Simulation summary

[r2SCAN+rVV10] Rb2Al2Sb2O7 [P-3m1, no. 164]: ΔEf = -2.37 eV per atom
[r²SCAN] Li5GaGe2O8 [Pc, no. 7]: ΔEf = -2.15 eV per atom
[r2SCAN+rVV10] Ca2BiScO6 [P2_1/c, no. 14]: ΔEf = -2.75 eV per atom
[r2SCAN+rVV10] K2ZnTe2 [Ibam, no. 72]: ΔEf = -1.03 eV per atom
[HSE] SrMg2(PO4)2 [P-3]: ΔEf = -2.84 eV per atom
[r2SCAN+rVV10] K3SbSe3 [P2_13, no. 198]: ΔEf = -1.13 eV per atom
[r²SCAN] CdGa2GeN4 [I-42m]: ΔEf = -0.33 eV per atom
[r²SCAN] Sc2Ni5B4 [C2/m, no. 12]: ΔEf = -0.48 eV per atom